| formula | system | functional | remark | result |
|---|---|---|---|---|
| bare Cu(111) | surface Cu atom (bonded to 9 Cu, and to Si of the adsorbate; level with the adsorbate-free surface's top heavy atom; one of 2 alike) beside reacted SiMe2Cl2 (split into C2H6ClSi (on Cu) and Cl (on Cu)), coverage 1.14 per nm² | r2SCAN+rVV10 | other products may be lower | shortest bond length Cu-Cu 2.47 Å; longest bond length Cu-Cu 2.54 Å; bond length Cu-Si (to the adsorbate) 2.50 Å |
| cubic Y2O3 | W interstitial defect | DFT (r2SCAN) | - | distance from the W atom to its nearest neighbour, O (charge +6) 1.92 Å; distance from the W atom to its nearest neighbour, O (charge +5) 1.96 Å; distance from the W atom to its nearest neighbour, O (charge +4) 2.02 Å; distance from the W atom to its nearest neighbour, O (charge +3) 2.13 Å; distance from the W atom to its nearest neighbour, O (charge +2) 2.17 Å; distance from the W atom to its nearest neighbour, O (charge +1) 2.23 Å |